First-principles data

tetragonal ThOTe(001)/hexagonal AgCoO2(10-10) heterojunction
functional: r2SCAN+rVV10 with HSE06 band edges
hole barrier from ThOTe into AgCoO2: 0.93 eV
electron barrier from AgCoO2 into ThOTe: -1.33 eV

cubic BaTe(100)/orthorhombic Cs2S3(010) heterojunction
functional: r2SCAN+rVV10 with HSE06 band edges
hole barrier from BaTe into Cs2S3: 0.36 eV
electron barrier from Cs2S3 into BaTe: -0.02 eV

hexagonal WS2(0001)/tetragonal PtS(112) heterojunction
functional: r2SCAN+rVV10 with HSE06 band edges
hole barrier from WS2 into PtS: 0.42 eV
electron barrier from PtS into WS2: 0.35 eV

GaSe(0001) (P63/mmc)/rhombohedral NaTlO2(10-11) heterojunction
functional: r2SCAN+rVV10 with HSE06 band edges
hole barrier from GaSe into NaTlO2: 0.49 eV
electron barrier from NaTlO2 into GaSe: 0.46 eV

trigonal PtS2(0001)/rhombohedral InF3(0001) heterojunction
functional: r2SCAN+rVV10 with HSE06 band edges
hole barrier from PtS2 into InF3: 5.08 eV
electron barrier from InF3 into PtS2: -0.16 eV

t-ZrO2(001)/scheelite-type CaZnF4(001) heterojunction
functional: r2SCAN+rVV10 with HSE06 band edges
hole barrier from ZrO2 into CaZnF4: 1.72 eV
electron barrier from CaZnF4 into ZrO2: -0.42 eV

tetragonal CdGeAs2(100)/cubic InP(100) heterojunction, fit 2
functional: r2SCAN+rVV10 with HSE06 band edges
remark: not checked against measurements
hole barrier from CdGeAs2 into InP: 0.53 eV
electron barrier from InP into CdGeAs2: -0.40 eV

tetragonal MgSiAs2(101)/tetragonal AgAlS2(101) heterojunction, fit 3
functional: r2SCAN+rVV10 with HSE06 band edges
remark: this method missed its lab check
hole barrier from MgSiAs2 into AgAlS2: 0.62 eV
electron barrier from AgAlS2 into MgSiAs2: -0.81 eV

I-42d CdGeAs2(100) on I-42d MgGeP2(001)
functional: r2SCAN+rVV10
remark: not checked against measurements
hole barrier from CdGeAs2 into MgGeP2: 0.60 eV
electron barrier from MgGeP2 into CdGeAs2: -0.96 eV

cubic GaP(110)/spinel MgSc2S4(110) heterojunction
functional: r2SCAN+rVV10 with HSE06 band edges
hole barrier from GaP into MgSc2S4: 1.60 eV
electron barrier from MgSc2S4 into GaP: 1.21 eV

cubic RbBr(100)/tetragonal ZnSiAs2(100) heterojunction
functional: r2SCAN+rVV10 with HSE06 band edges
hole barrier from RbBr into ZnSiAs2: -1.51 eV
electron barrier from ZnSiAs2 into RbBr: 2.15 eV

P4/nmm LaOF(001) on Pnma SrSnO3(010)
functional: r2SCAN+rVV10 with HSE06 band edges
hole barrier from LaOF into SrSnO3: 0.92 eV
electron barrier from SrSnO3 into LaOF: 3.74 eV